Crystal	Symmetry	Functional	Incompressibility [GPa]	expt.
stannous telluride (SnTe)	Cmcm	r²SCAN+rVV10	30	SnTe (cubic, Fm-3m): bulk modulus 43.3 GPa (single crystal, 250 K, from single-crystal elastic constants)
Ga3 Ni1 Sc1	Pnma	r2SCAN	107	-
CaCu5-type YNi5	-	r2SCAN	164	-
Cd3 Mg1 S4	I-42m	r2SCAN	60	-